First-principles data

| Compound | Space group | System | Functional | Result |
|---|---|---|---|---|
| MgZn5Te6 | P3m1 | +1.6% biaxial strain in the (10-10) plane, other dimensions held | DFT-HSE06 | calculated smallest direct gap 2.061 eV |
| rhombohedral Mg₂Zn₃S₄Te | R3m | - | MACE-MPA-0 (machine-learned potential) | lowest zone-centre optic mode frequency (negative when imaginary) 22.04 cm-1 |
| Au2PdSn | I-4m2 | - | DFT (LDA) | density of states within about 0.2 eV of the Fermi energy 0.457 states/eV per atom; ⟨vF⟩ 6.724 10⁵ m/s |
| monoclinic Mg₂HgZnTe₃S | Cm | - | vdW-DF2 | atomic volume 32.9 Å³/atom |
| Ti6Mn3TlIn2 | Cmmm | - | DFT-r2SCAN | mean Tl–neighbor distance (12 nearest neighbors) 3.005 Å |
| tetragonal KRbH₂I₄ | I422 | - | DFT-r2SCAN | calculated bandgap 4.23 eV |
| orthorhombic LaNi₄Ge | Cmmm | - | DFT-PBEsol | ΔEf -0.48 eV atom⁻¹ |
| orthorhombic Nb₅Mo | Cmmm | -1.2% uniaxial strain along [010] | LDA (VWN) | calculated bandgap 0.00 eV |
| Li2Mg2InGaO6 | C2 | - | DFT-r2SCAN | atomic volume 9.5 Å³/atom |
| Sn2PtS3Te3 | P3m1 | - | rVV10 | c33 32.18 GPa; c44 10.50 GPa; Poisson's ratio (Hill) 0.339 |
| monoclinic Mg₂CdSnTe₄ | P2/m | - | DFT-PBEsol | ΘD (elastic) 230.2 K |
| tetragonal Ni₄AuIn₃ | P4/mmm | - | DFT-PBEsol | K0 153 GPa |